Calculated properties

According to r²SCAN, tetragonal Zr$_2$Co$_3$Sn$_2$ (space group P$\bar{4}$m2) has a shear elastic modulus of 74 GPa and an elastic modulus (E) of 188 GPa.